{"formula": "ordered Ga0.75Al0.25N", "sg": "Cm", "case": "Cm order with 29% unlike pairs", "xc": "r2SCAN+D3(BJ)", "remark": "doubtful: it includes the strain energy of another functional's geometry", "formation energy per atom [eV per atom]": -0.89}
{"formula": "B2Cu2O6Sr", "sg": "I4/mcm", "case": "+2% biaxial strain in the (100) plane", "xc": "RPBE+U", "remark": "not the ground state; doubtful", "max. atomic spin moment ms [μB]": 0.718}
{"formula": "TaWN2", "sg": "Pmm2", "case": "+3% biaxial strain in the (010) plane", "xc": "DFT (PBE)", "d_max from Ta to its first coordination shell [Å]": 2.284, "ε⊥ (normal to the (010) plane) [%]": -1.678}
{"formula": "Co3Fe2Ni3", "sg": "P-4m2", "xc": "DFT (PBE)", "D_calc [g cm⁻³]": 8.704, "mean nearest-neighbour (NN) spacing [Å]": 2.487, "lattice parameter along the a axis [Å]": 3.560, "c [Å]": 6.992, "average Ni-site bond length (12 nearest neighbors) [Å]": 2.503}
{"formula": "Ag2AlGaO4", "sg": "P-6m2", "xc": "DFT (PBE)", "average volume per atom [Å³ per atom]": 11.9}
{"formula": "niobium(III) nitride", "sg": "P63mc", "xc": "DFT (PBE)", "ρλ perpendicular to the c-axis [10⁻¹⁶ Ω m²]": 30.40, "c-axis resistivity–mean free path product [10⁻¹⁶ Ω m²]": 22.40, "energy relative to the P63/mmc phase [meV/atom]": 361.0}
{"formula": "C4NbTi3", "sg": "P-43m", "case": "-1% uniaxial strain along [110]", "xc": "DFT-LDA", "computed band gap Eg [eV]": 0.00}
{"formula": "lithium zinc antimonide", "sg": "P63mc", "xc": "HSE06@PBE", "computed band gap Eg [eV]": 0.97}
{"formula": "Ge2NiRu", "sg": "P21", "xc": "DFT (PBEsol)", "formation energy per atom [eV per atom]": -0.33}
{"formula": "omega-hafnium metal", "xc": "CHGNet 0.3.0 (machine-learned potential)", "remark": "without LO-TO splitting", "top zone-centre optical mode [1/cm]": 88}
{"formula": "ordered Sn0.5Ge0.5Se", "sg": "Pmc21", "case": "-0.5% biaxial strain in the (001) plane", "xc": "rev-vdW-DF2", "average volume per atom [Å³ per atom]": 25.2}
{"formula": "GeO4Zr", "sg": "P-4m2", "xc": "HSE06@PBE", "computed Eg^dir [eV]": 2.342}